DFT results

| Formula | Space group | System | Method | Remark | Result |
|---|---|---|---|---|---|
| RuSi (ruthenium monosilicide) | Pm-3m | suspended (100)-oriented film, 3.06 nm in thickness,, 21 atomic layers, both faces Si-terminated, 300 K, current along [010] | PBEsol on rescaled r2SCAN geometries | not checked against measurements | ballistic-limit G/W (chemical potential shift Δμ = -0.2 eV) 21.3 G₀/nm; ballistic-limit G/W (chemical potential shift Δμ = -0.1 eV) 20.6 G₀/nm; ballistic-limit G/W (chemical potential shift Δμ = +0.1 eV) 18.5 G₀/nm; ballistic-limit G/W (chemical potential shift Δμ = +0.2 eV) 17.9 G₀/nm |
| asymmetric-dimer Si0.5Ge0.5(100)-p(2×2) dosed from the pristine state to 13.1 adsorbed H per nm² | - | removal of one surface atom as GeH2(g), 1.23 nm² cell | rev-vdW-DF2//r2SCAN+rVV10 | not checked against measurements; a rebuilt layer, which a real surface needn't reach; an upper bound; one random arrangement of the alloy | ΔE_removal at the most favorable site found, with any ligands drawn from the surface 2.73 eV |